First-principles data

tetragonal PbCdHgSn<sub>2</sub>S<sub>5</sub> (I4mm) by r2SCAN+rVV10 => average DOS within approximately ±0.4 eV of the Fermi level 0.159 states/eV per atom
Mo₂ReS₅Se, 2D sheet by LDA (remark: doubtful) => average DOS within approximately ±0.4 eV of the Fermi level 0.374 states/eV per atom
β-Sn (I4<sub>1</sub>/amd) by GGA-PBE => average DOS within approximately ±0.4 eV of the Fermi level 0.508 states/eV per atom
half-Heusler MgAgSb by LDA (VWN) => average DOS within approximately ±0.4 eV of the Fermi level 0.162 states/eV per atom
rhombohedral titanium tantalum carbide TiTaC<sub>2</sub> (R-3m) by WC => average DOS within approximately ±0.4 eV of the Fermi level 0.291 states/eV per atom
hafnium zirconium tin selenide HfZr<sub>3</sub>Sn<sub>4</sub>Se<sub>16</sub>, freestanding sheet by GGA-PBE => average DOS within approximately ±0.4 eV of the Fermi level 0.213 states/eV per atom
cubic PdSe<sub>2</sub> by GGA-PBEsol => average DOS within approximately ±0.4 eV of the Fermi level 0.560 states/eV per atom
orthorhombic molybdenum rhenium telluride Mo<sub>3</sub>ReTe<sub>8</sub> (Pmm2), antimony substituting for tellurium (Sb<sub>Te</sub>) (site 4 of 4), Sb doping level: 6.25% by rVV10 => average DOS within approximately ±0.4 eV of the Fermi level 0.461 states/eV per atom
trigonal Ga<sub>3</sub>AsSb<sub>2</sub> (P3m1), neutral native gallium interstitial (Ga<sub>i</sub>), 24-atom supercell by PW91 => average DOS within approximately ±0.4 eV of the Fermi level 0.124 states/eV per atom
Al2NAs (P3m1) by LDA => average DOS within approximately ±0.4 eV of the Fermi level 0.105 states/eV per atom
cubic cobalt nickel silicide CoNi<sub>3</sub>Si<sub>8</sub> (Pm-3m), arsenic substituting for silicon (As<sub>Si</sub>), As doping level: 12.5% by r²SCAN => average DOS within approximately ±0.4 eV of the Fermi level 0.250 states/eV per atom
TaSiC2 (P63mc) by LDA => average DOS within approximately ±0.4 eV of the Fermi level 0.334 states/eV per atom
hexagonal titanium aluminum nitride Ti<sub>2</sub>AlN (P6<sub>3</sub>/mmc), indium substituting for aluminum (In<sub>Al</sub>), substituted fraction x = 1/8 by GGA-PBEsol => average DOS within approximately ±0.4 eV of the Fermi level 0.450 states/eV per atom
tetragonal Eu<sub>2</sub>SeS (P4/mmm) by GGA-PBEsol (remark: doubtful) => average DOS within approximately ±0.4 eV of the Fermi level 0.919 states/eV per atom, spin polarisation near the Fermi level 81.01 %
FeAl<sub>2</sub>O<sub>4</sub> spinel by GGA-PBE (remark: doubtful) => average DOS within approximately ±0.4 eV of the Fermi level 0.393 states/eV per atom
hexagonal titanium selenide Ti<sub>3</sub>Se<sub>4</sub> (P6<sub>3</sub>/m), tellurium substituting for selenium (Te<sub>Se</sub>) (4-fold site), substituted fraction x = 1/16 by r²SCAN => average DOS within approximately ±0.4 eV of the Fermi level 0.601 states/eV per atom
cubic Ti<sub>2</sub>C by GGA-PBE => average DOS within approximately ±0.4 eV of the Fermi level 0.529 states/eV per atom
tetragonal YB<sub>2</sub>C<sub>2</sub> (P4/mbm), tantalum substituting for yttrium (Ta<sub>Y</sub>), substituted fraction x = 1/8 by LDA+SOC => average DOS within approximately ±0.4 eV of the Fermi level 0.151 states/eV per atom
tetragonal Mn<sub>3</sub>PtNi<sub>8</sub> intermetallic (P4/mmm), cobalt substituting for nickel (Co<sub>Ni</sub>) (site 2 of 3), Co doping level: 12.5% by GGA-PBE => average DOS within approximately ±0.4 eV of the Fermi level 1.085 states/eV per atom, spin polarisation near the Fermi level -4.58 %, net spin magnetization integrated over the cell 15.43 μB, largest atomic spin magnetic moment 3.382 μB
C15 ZrFe<sub>2</sub> (Fd-3m), platinum substituting for iron (Pt<sub>Fe</sub>), substituted fraction x = 1/16 by BLYP => average DOS within approximately ±0.4 eV of the Fermi level 0.968 states/eV per atom, spin polarisation near the Fermi level -20.31 %, net spin magnetization integrated over the cell 22.5 μB, largest atomic spin magnetic moment 1.729 μB
Hf5Se6Te4 (P3m1) by r2SCAN+rVV10 => average DOS within approximately ±0.4 eV of the Fermi level 0.166 states/eV per atom
trigonal Ag<sub>9</sub>In<sub>2</sub>Sn intermetallic (P-3m1) by GGA-PBE => average DOS within approximately ±0.4 eV of the Fermi level 0.290 states/eV per atom
fcc Au, neutral oxygen interstitial (O<sub>i</sub>), 27-atom supercell by rVV10 (remark: doubtful) => average DOS within approximately ±0.4 eV of the Fermi level 0.249 states/eV per atom
1T-PtSe2 (P-3m1) by rev-vdW-DF2 (remark: doubtful: the average over energy may be far from the value at the Fermi level itself, and can even change the other way) => average DOS within approximately ±0.4 eV of the Fermi level 0.300 states/eV per atom